Simulation summary

When the reaction Al(CH3CH(CH2)CH3)3* → Al(CH3CH(CH2)CH3)2* + CH3CH(CH2)CH3* on Al/Cu-terminated η2-CuAl(001) (axes b < c < a) is calculated with rev-vdW-DF2, the dTS(Al-C), breaking bond is 2.63 angstrom, the magnitude of the TS imaginary frequency with the slab atoms held fixed is 91 1/cm, the Bader charge on the adsorbate in the transition state (net) is -0.37 e and the zero-point energy correction to the forward activation energy is -0.02 eV.